At the r²SCAN level, La4Ag (I4/mmm) shows a real dielectric function ε_1(633 nm) of -6.1 and an Im(ε) at 633 nm of 21.
At the r²SCAN shifted to the HSE06 gap level, Cs2NpO2(SO4)2 (P2_1/c, No. 14) shows a refractive index at 589 nm at 49° to the c axis of 1.66, a refractive index n_b at 589 nm of 1.67 and a refractive index at 589 nm in a direction 18° from the a axis of 1.69.
According to r²SCAN, Sc2PdCuIn4 (Amm2) has an ε_2^inter(3 eV) of 20 and an ε_2^inter(5 eV) of 8.0.
According to r²SCAN, IrCuGaAl (Cmme, No. 67) has an absolute value of eQV_zz/h at the gallium nucleus of 31.2 MHz, a highest nuclear quadrupole resonance frequency of gallium of 15.9 MHz, a main component V_zz of the EFG tensor at Al of 2.40 ×10²¹ V/m², a η of the EFG at Al of 0.16, an absolute value of eQV_zz/h at the aluminum nucleus of 8.51 MHz and a highest nuclear quadrupole resonance frequency of aluminum of 2.54 MHz.